Calculated properties

| Formula | System | Theory | Remark | Result |
|---|---|---|---|---|
| amorphous In-Ga-Zn oxide (In:Ga:Zn = 1:3:6) | O atom (bonded to 3 Zn; 3.37 Å from the defect) at an O vacancy (charge +2; the missing O was bonded to 2 Ga and 2 Zn; nearest metals Zn at 2.4 Å, Ga at 2.4 Å, Zn at 2.5 Å, Ga at 3.0 Å and Zn at 3.1 Å) | r2SCAN meta-GGA | such values missed their lab check; a learned potential made the glass | nuclear quadrupole coupling constant C_Q of ¹⁷O 5.02 MHz; asymmetry parameter of the nuclear quadrupole interaction 0.56 |
| amorphous In-Ga oxide (In:Ga = 1:2) | In atom (neighbours O at 2.11, 2.16, 2.18, 2.20, 2.24 and 2.28 Å; nearest metal Ga at 2.95 Å; 4.35 Å from the defect) at an O vacancy (charge +1; the missing O was bonded to 3 Ga; nearest metals Ga at 1.8 Å, Ga at 2.3 Å, Ga at 2.7 Å, Ga at 2.9 Å and Ga at 3.0 Å) | r2SCAN meta-GGA | not checked against measurements; a learned potential made the glass; it may ionize in a larger cell; this method's Ga and In couplings were 30 to 70% too small in two measured radicals; the isotropic part lacks core polarization; this form is never the stable one in HSE06 | A_iso(¹¹⁵In) 91.4 MHz; smallest-magnitude principal value of the ¹¹⁵In hyperfine tensor 91.0 MHz; principal ¹¹⁵In hyperfine coupling constant of intermediate magnitude 91.1 MHz; largest-magnitude principal value of the ¹¹⁵In hyperfine tensor 92.0 MHz |
| hydroxylated α-cristobalite SiO2(101) with 4.9 single silanols per nm² | etch step (*NH)2(*O)SiF + H(g) → (*NH)(*O)SiHF + *NH• (H• breaking the Si-N back bond, from the Si side; NH in place of two of the site's O neighbours), 1.63 nm² cell | r2SCAN+rVV10 | not checked against measurements; the product is barely a minimum | reaction energy ΔEr from the isolated reactants to the product 1.10 eV |
| interstitial O in amorphous In-Ga-Zn oxide (In:Ga:Zn = 2:1:3) | at a site where it rests at charge 0 as a peroxide ion, with O bonded to Zn at 1.90 Å, Zn at 2.05 Å, and O bonded to Zn at 2.08 Å, Zn at 2.12 Å, In at 2.14 Å | r2SCAN meta-GGA | a learned potential made the glass; not checked against measurements, and a related check on crystals missed; the RPA puts such levels lower in energy; one site in one model | (0/-2) CTL below the CBM 0.83 eV |